chd adsorbed on Ru(0001) precovered with 0.6 cymene per nm², 1.59 nm² cell, chd: 1,3-cyclohexadiene, cymene: p-cymene by rev-vdW-DF2 => adsorbate net charge from Bader charge analysis -0.37 e, adsorption-induced work function change -0.45 eV, harmonic ν_max of the adsorbate 3039 1/cm